formula; symmetry; system; functional; remark; principal ²⁹Si hyperfine value (smallest in size) [MHz]; principal ²⁹Si hyperfine value (middle in size) [MHz]; principal ²⁹Si hyperfine value (largest in size) [MHz]
4H-SiC; -; Re dopant on a Si site (Re_Si), 4H polytype, charge 0, spin 1/2, on the hexagonal site of Si, about Cs symmetry, nucleus: Si with 4 C at 1.86 to 1.89 Å, 3.11 Å from the atom with the most spin; HSE06 hybrid DFT; "a mean over unlike nuclei or directions; the isotropic part lacks core polarization"; -18.4; -18.4; -27.8
diamond cubic Si; Fd-3m, cubic; substitutional S atom paired with a substitutional S atom (S_Si–S_Si), charge +1, spin 1/2, about D3d symmetry, nucleus: Si with 1 S at 2.30 Å and 3 Si at 2.33 to 2.36 Å, with the most spin, mean of 6 alike; HSE06 hybrid DFT; "probably depends on the cell's size; sensitive to the k-mesh; the isotropic part lacks core polarization"; -10.5; -10.7; -24.9